Simulation summary

reaction Sc(N(CH3)2)* + H* → Sc* + HN(CH3)2* on Al/Sc-terminated Al3Sc(111) / rev-vdW-DF2 (remark: the saddle is only one stage's, and another may be higher; DFT didn't follow the whole path) / Sc–N distance in the transition state, breaking bond 2.09 Å / d$_{TS}$(N-H), forming bond 1.45 Å / magnitude of the TS imaginary frequency with the slab atoms held fixed 1150 1/cm / net atomic Bader charges summed over the adsorbate in the transition state 0.62 e / change in forward activation energy on including zero-point energy 0.00 eV